Simulation summary

Task: estimate the DFT (r2SCAN) result for TiPt8 (space group I4/mmm).
Answer: Pt–Pt nearest-neighbor distance 2.70 angstrom and closest Ti–Pt contact distance 2.74 angstrom